1. gas-phase dissociative ionization e⁻ + FeCp(CO) → Fe(CO) + Cp⁺ + 2 e⁻: r2SCAN-D4//ωB97X-D3(BJ) (remark: not checked against measurements; a ground state's spin is unsure) thermochemical threshold energy at 0 K 12.23 eV
2. gas-phase dissociative ionization e⁻ + BMe2(OSiMe3) → BMe2⁺ + OSiMe3 + 2 e⁻: PBE0-D3(BJ)//ωB97X-D3(BJ) (remark: not checked against measurements) thermochemical threshold energy at 0 K 12.28 eV
3. gas-phase dissociative electron attachment e⁻ + GaMe2(vinyl) → GaMe(vinyl) + CH3⁻: ωB97M-V//ωB97X-D3(BJ) (remark: not checked against measurements) thermochemical threshold energy at 0 K 3.21 eV
4. gas-phase dissociative ionization e⁻ + WO(NMe2) → WO⁺ + NMe2 + 2 e⁻: PBE0-D3(BJ)//ωB97X-D3(BJ) (remark: not checked against measurements) thermochemical threshold energy at 0 K 11.45 eV
5. dissociative electron capture by gaseous SbOF$_3$ to give SbOF$_2$⁻ and atomic fluorine: r2SCAN-D4//ωB97X-D3(BJ) (remark: not checked against measurements) thermochemical threshold energy at 0 K -0.10 eV
6. gas-phase electron-impact dissociative ionization e + B(SiH$_3$)Cl$_2$ → BCl$_2$⁺ + SiH$_3$ + 2e: PBE0-D3(BJ)//ωB97X-D3(BJ) (remark: not checked against measurements) thermochemical threshold energy at 0 K 10.98 eV
7. process e⁻ + TiF$_4$(OH$_2$) → TiF$_3$(OH$_2$)⁻ + F (DEA, gas phase, product anion as loosely associated fragments): B2GP-PLYP-D3(BJ)//ωB97X-D3(BJ) (remark: not checked against measurements; a ground state's spin is unsure) thermochemical threshold energy at 0 K 4.76 eV
8. ion-pair production in the gas phase (e + CoF(OH) → CoF⁺ + OH⁻ + e): r2SCAN-D4//ωB97X-D3(BJ) (remark: not checked against measurements) thermochemical threshold energy at 0 K 11.49 eV
9. gas-phase dissociative ionization e⁻ + InMe2(OSiH3) → InMe(OSiH3)⁺ + CH3 + 2 e⁻: CCSD(T)//ωB97X-D3(BJ) (remark: not checked against measurements) thermochemical threshold energy at 0 K 9.42 eV
10. gas-phase dissociative ionization e⁻ + GeH2MeCl → GeH2Cl + CH3⁺ + 2 e⁻: r2SCAN-D4//ωB97X-D3(BJ) (remark: not checked against measurements) thermochemical threshold energy at 0 K 13.27 eV
11. gas-phase dissociative electron attachment e⁻ + Si(OH)3(OEt) → Si(OH)2(OEt) + OH⁻: CCSD(T)//ωB97X-D3(BJ) (remark: not checked against measurements) thermochemical threshold energy at 0 K 4.15 eV
12. gas-phase dissociative electron attachment e⁻ + ZrCpBr3 → ZrBr3 + Cp⁻: ωB97M-V//ωB97X-D3(BJ) (remark: not checked against measurements) thermochemical threshold energy at 0 K 2.47 eV